Computed values

We ran PBEsol ΔSCF on HSE06 geometries on a Zr atom (bonded to 6 O at 2.05 to 2.26 Å and 1 Si at 2.83 Å; 4.0 Å from the defect's centre; 1.4 Å into the orthorhombic Hf0.5Zr0.5O2 from the interface) at an O vacancy with added H (charge -1; 0.3 Å into the amorphous SiO2 from the interface) in a stack of Hf<sub>0.5</sub>Zr<sub>0.5</sub>O<sub>2</sub> (orthorhombic, (100) orientation) on SiO<sub>2</sub> (amorphous) (remark: atoms' shifts narrowly missed their lab check; one small model of the interface; the alloy is an ordered stand-in; atoms move off their sites) and found that its Zr 3d core-level binding-energy shift relative to the mean line inside the defect-free orthorhombic Hf<sub>0.5</sub>Zr<sub>0.5</sub>O<sub>2</sub> is -0.38 eV, its initial-state contribution to the Zr 3d core-level shift, referenced to the mean line in defect-free orthorhombic Hf<sub>0.5</sub>Zr<sub>0.5</sub>O<sub>2</sub> is -0.22 eV and its core-hole screening contribution to the Zr 3d BE shift, referenced to the average over interior sites of defect-free o-Hf<sub>0.5</sub>Zr<sub>0.5</sub>O<sub>2</sub> is -0.16 eV. We ran PBEsol ΔSCF on HSE06 geometries on a Zr atom (bonded to 6 O at 2.01 to 2.34 Å; 2.2 Å from the defect's centre; 3.1 Å into the amorphous Hf0.5Zr0.5O2 from the SiO2/Hf0.5Zr0.5O2 interface nearest the channel's lower face) at an O vacancy (charge 0; 0.9 Å into the amorphous Hf0.5Zr0.5O2 from the SiO2/Hf0.5Zr0.5O2 interface nearest the channel's lower face) in a stack of Hf<sub>0.5</sub>Zr<sub>0.5</sub>O<sub>2</sub>/SiO<sub>2</sub>/Si(001) (remark: atoms' shifts narrowly missed their lab check; one small model of the interface; without the defect, a final state kept from drawing electrons into an empty level; a final state kept from drawing electrons into an empty level) and found that its Zr 3d core-level shift (CLS) referenced to the same atom in the defect-free cell is -0.33 eV, its initial-state contribution to the Zr 3d core-level shift relative to the same atom without the defect is -0.04 eV and its final-state (screening) contribution to the Zr 3d binding energy shift relative to the same atom in the defect-free structure is -0.29 eV. We ran r2SCAN ΔSCF on the La-vacancy pair (LaZr–VO) in monoclinic zirconia (P2<sub>1</sub>/c, no. 14) (charge -1, on the O site with 3 Zr at 2.05 to 2.16 Å, atom: Zr with 6 O at 2.05 to 2.31 Å, 2.2 Å from the defect) (remark: such values missed their lab check, which had only other elements; less sure, as charge may have moved towards the hole) and found that its change in zirconium 3d binding energy from its perfect-crystal value is -1.50 eV and its final-state contribution to the Zr 3d core-level shift relative to the perfect crystal is -0.64 eV. We ran PBEsol ΔSCF on r2SCAN geometries on the C-La pair (CO–LaZr) in ordered Hf<sub>0.5</sub>Zr<sub>0.5</sub>O<sub>2</sub> (Pc, no. 7) (polar orthorhombic phase, Hf and Zr in alternate (001) planes, charge -1, on the O site with 2 Hf at 2.13 to 2.25 Å and 2 Zr at 2.13 to 2.26 Å, atom: Zr with 6 O at 2.04 to 2.30 Å and 1 C at 2.13 Å, 2.1 Å from the defect) (remark: such values missed their lab check, which had only other elements) and found that its change in zirconium 3d binding energy from its perfect-crystal value is -1.12 eV.